r²SCAN+rVV10 shifted to the HSE06 gap gives SnBeCu2Te4 (space group I-4) a refractive index extrapolated to infinite wavelength of 3.39, an optical permittivity ε_opt of 11.5, a 589 nm refractive index of 2.94, a zero-frequency electronic birefringence Δn(0) of 0.033, a double refraction for 589 nm light of 0.091 and a photon energy hν at the 1 per micron onset of direct absorption of 1.03 eV.

DFT-r2SCAN predicts that Al5IrSc (space group P4/mmm) has a density of electronic states at εF of 0.27 per eV per atom.